1. Zr₄NbZn₅ (110) (P4/mmm, no. 123), film 9.5 angstroms in thickness: DFT-r2SCAN work function Φ 4.2 eV
2. ordered PbSnS₁.₅Te₀.₅ (100) (P1̄, no. 2), film 6.9 angstroms in thickness: DFT-PBEsol (remark: doubtful: the cell's symmetry or starting geometry may have kept it from a lower structure) work function Φ 4.7 eV
3. Y₂CuGa (110) (Fm3̄m, no. 225), film 4.9 angstroms in thickness: DFT-HSE06 (remark: doubtful) work function Φ 3.5 eV
4. ScZr₂Fe (001) (Pnma, no. 62), film 8.5 angstroms in thickness: DFT-r2SCAN work function Φ 3.7 eV
5. TiMo₂NbC₄ (010) (C2/m, no. 12), film 6.1 angstroms in thickness: DFT-PBEsol work function Φ 4.2 eV
6. MgRh₂, (101̄0)-oriented slab, with a thickness of about 13 Å: DFT-r2SCAN work function Φ 4.0 eV
7. Hf₂Zr₃Rh₃ (100) (Immm, no. 71), film 5.1 angstroms in thickness: HSEsol work function Φ 3.9 eV
8. NbGe₂ (0001) (P6₄22, no. 181), film 6.8 angstroms in thickness: DFT-HSE06 work function Φ 4.3 eV
9. CoPt, (10-10) film, about 9 Å thick, with Pd for the outermost Pt: DFT-HSE06 work function Φ 4.9 eV
10. PuRu (110) (Pm3̄m, no. 221), film 11.7 angstroms in thickness: DFT (LDA) (remark: doubtful) work function Φ 3.4 eV
11. RuIr₅Ga₄ (101) (P4/mmm, no. 123), film 11.2 angstroms in thickness: DFT-HSE06 work function Φ 4.5 eV
12. WAs (I41md), (110) surface, 5.9 Å film: DFT-PBEsol work function Φ 4.5 eV